DFT results

According to PBE+D3(BJ), the point defect P_S (next to 3 Ti) in TiSnS₄ (#164) (1 out of 16) has a cell parameter a of 3.538 angstrom, a lattice parameter c of 11.08 angstrom, a mean dopant–neighbour distance over the 3 closest atoms of 2.469 angstrom and a change in cell volume per atom of -1.993 %. At the DFT (PBEsol) level, Co2Pd (P-3m1) (under -1% of biaxial strain in the (0001) plane ({111} on the underlying cubic axes)) shows a cell parameter a of 2.562 angstrom and a lattice parameter c of 6.245 angstrom. According to r2SCAN meta-GGA, the point defect C_N (site 2 of 2) in β-silicon nitride (dopant: C, 12.5%) has a cell parameter a of 7.739 angstrom, a lattice parameter c of 2.879 angstrom, a mean dopant–neighbour distance over the 3 closest atoms of 1.836 angstrom and a change in cell volume per atom of 2.657 %. According to DFT-LDA, PtPdSe₂S₂ (#14) has a cell parameter a of 7.742 angstrom, a b of 5.497 angstrom and a lattice parameter c of 5.629 angstrom. According to DFT (PBEsol), Fe substituting for Mn in MnN2O6 (Pa-3) (1 in 4) has a cell parameter a of 7.611 angstrom, a mean dopant–neighbour distance over the 6 closest atoms of 2.091 angstrom and a change in cell volume per atom of -1.267 %. According to DFT (PBEsol), Fe₅Co₂Ni₃ (#10) has a cell parameter a of 4.306 angstrom, a b of 2.462 angstrom, a lattice parameter c of 10.24 angstrom and a conventional unit cell angle β of 98.28 deg. At the DFT (PBE) level, Zr substituting for Nb in δ′-NbN (P63/mmc) (1 in 18) shows a cell parameter a of 2.993 angstrom, a lattice parameter c of 5.560 angstrom, a mean dopant–neighbour distance over the 6 closest atoms of 2.259 angstrom and a change in cell volume per atom of 0.631 %. At the r2SCAN meta-GGA level, In2GaAs2Sb (Imm2) shows a cell parameter a of 4.330 angstrom, a b of 12.91 angstrom, a lattice parameter c of 6.129 angstrom, a density ρ of 5.536 g/cm3, an avg. NN distance r_NN of 2.556 angstrom and a closest atom–atom distance of 2.464 angstrom. According to r2SCAN meta-GGA, scandium niobate (#119) has a cell parameter a of 3.937 angstrom, a lattice parameter c of 10.22 angstrom, a density ρ of 4.230 g/cm3, an avg. NN distance r_NN of 1.992 angstrom and a mean interatomic distance between scandium and its 6 nearest neighbouring atoms of 2.113 angstrom. According to DFT (PBEsol), BeZn3S3Se (Cm) has a cell parameter a of 6.493 angstrom, a b of 3.748 angstrom, a lattice parameter c of 12.51 angstrom, a density ρ of 4.213 g/cm3, an avg. NN distance r_NN of 2.274 angstrom and a mean interatomic distance between selenium and its 4 nearest neighbouring atoms of 2.335 angstrom. According to DFT (PBE), the point defect Cl_S (site 5 of 5) in Zr₂Sn₂S₇Se (#8) (1 out of 14) has a cell parameter a of 13.06 angstrom, a b of 7.663 angstrom, a lattice parameter c of 7.399 angstrom, a mean dopant–neighbour distance over the 3 closest atoms of 2.830 angstrom and a change in cell volume per atom of 1.647 %. At the DFT (PBE) level, the point defect Ga_As (4-fold site) in YCuAs₂ (#129) (1 out of 16) shows a cell parameter a of 3.953 angstrom, a lattice parameter c of 9.732 angstrom, a mean dopant–neighbour distance over the 4 closest atoms of 2.477 angstrom and a change in cell volume per atom of 0.310 %. At the DFT (PBE) level, Ga3Al2Sb5 (R3m) shows a cell parameter a of 4.399 angstrom, a lattice parameter c of 53.81 angstrom, a density ρ of 4.818 g/cm3, an avg. NN distance r_NN of 2.691 angstrom and a closest atom–atom distance of 2.687 angstrom. According to DFT (PBEsol), C15 TiCo₂ has a cell parameter a of 6.546 angstrom. In the lab, it shows a = 6.692 Å (MgCu2 type (C15)). According to DFT (PBEsol), B substituting for C (site 2 of 2) in GeC3O8 (C2) (1 in 6) has a cell parameter a of 6.016 angstrom, a b of 5.982 angstrom, a lattice parameter c of 6.083 angstrom, a mean dopant–neighbour distance over the 4 closest atoms of 1.474 angstrom and a change in cell volume per atom of 2.733 %. At the PBE+D3(BJ) level, tetragonal bismuth oxyiodide (#129) shows a cell parameter a of 4.000 angstrom, a lattice parameter c of 9.110 angstrom, a density ρ of 8.019 g/cm3, an avg. NN distance r_NN of 2.690 angstrom and an average layer spacing d_avg of 9.110 angstrom. When it is measured, a = 3.985, c = 9.129 Å (PbFCl type) and the density is 7.922 g/cm³ (tetragonal, 298 K). At the DFT (PBEsol) level, half-Heusler ScNiSb (F-43m) shows a cell parameter a of 6.037 angstrom. In experiments on it, a = 6.065 Å (MgAgAs type (half-Heusler)). At the r2SCAN meta-GGA level, the point defect F_O (4-fold site) in Na₄SeSO₈ (#22) (1 out of 16) shows a cell parameter a of 6.115 angstrom, a b of 10.02 angstrom, a lattice parameter c of 12.28 angstrom, a mean dopant–nearest-neighbour distance of 2.186 angstrom and a change in cell volume per atom of 2.040 %. According to DFT (PBEsol), CeTe (Fm-3m) has a cell parameter a of 6.233 angstrom, a density ρ of 7.345 g/cm3, an avg. NN distance r_NN of 3.116 angstrom and a closest atom–atom distance of 3.116 angstrom. When CeTe (Fm-3m) is measured, a = 6.36 Å (rocksalt, x-ray diffraction). At the DFT (PBEsol) level, the point defect Sr_K in KCoO₂ (#67) (1 out of 8) shows a cell parameter a of 5.310 angstrom, a b of 5.307 angstrom, a lattice parameter c of 7.772 angstrom, a mean dopant–neighbour distance over the 5 closest atoms of 2.517 angstrom and a change in cell volume per atom of -1.328 %. At the r2SCAN+D3(BJ) level, TaMoS₃Te (#156) shows a cell parameter a of 3.336 angstrom and a lattice parameter c of 12.62 angstrom. According to DFT (PBEsol), Hf5Zr2NbN8 (Pm) has a cell parameter a of 6.354 angstrom, a b of 3.180 angstrom, a lattice parameter c of 9.529 angstrom and a conventional unit cell angle β of 109.4 deg. According to DFT (PBE), dhcp aluminum has a cell parameter a of 2.848 angstrom, a lattice parameter c of 9.394 angstrom, a density ρ of 2.715 g/cm3, an avg. NN distance r_NN of 2.848 angstrom and a closest atom–atom distance of 2.848 angstrom. As measured, Al (cubic, Fm-3m) has a density of 2.7 g/cm³ (293 K). At the DFT (PBE) level, the point defect Br_S in wurtzite zinc sulfide (doped with 5.56% bromine and biaxially strained by -0.5% in the (0001) plane) shows a cell parameter a of 3.827 angstrom, a lattice parameter c of 6.412 angstrom, a mean dopant–neighbour distance over the 4 closest atoms of 2.659 angstrom and a change in cell volume per atom of 1.367 %.